TASK gives LaVO4 in I41/a a calculated smallest direct gap of 3.903 eV.
HSE06 hybrid DFT predicts that YSc3In2N6 in P3m1, trigonal (under biaxial strain of +4.5% in the (10-10) plane, other dimensions fixed) has a lowest optical phonon at the zone centre (negative if imaginary) of 54.58 cm⁻¹.
r2SCAN+rVV10 gives Pb3Zn3Te5Se in Cm a formation energy of -0.35 eV/atom.
MACE-MPA-0 (machine-learned potential) gives KTlS5 in Cm, monoclinic a shear modulus (Hill average) of 4.15 GPa, a Young's modulus (Hill average) of 10.33 GPa, a Poisson's ratio (Hill average) of 0.245, a longitudinal speed of sound in a polycrystal of 1.985 km/s, a transverse speed of sound in a polycrystal of 1.153 km/s and an elastic Debye temperature of 121.6 K.